First-principles data

According to HSE06, an Ag substitutional on Ti (AgTi) in rutile (titanium dioxide) (charge 0, spin 1/2, about D2h symmetry, nucleus: Ti with 6 O at 1.92 to 2.02 Å, 2.97 Å from the atom with the most spin, mean of 2 alike) (remark: hardly checked against measurements for such a metal; this charge is never the stable one) has a smallest-magnitude principal value of the ⁴⁷Ti hyperfine tensor of 0.61 MHz, a principal value of A(⁴⁷Ti) with the second-largest magnitude of 0.63 MHz, a ⁴⁷Ti principal hyperfine coupling constant (largest in magnitude) of 1.20 MHz and a core-polarization contribution to the ⁴⁷Ti isotropic hyperfine coupling of 0.44 MHz.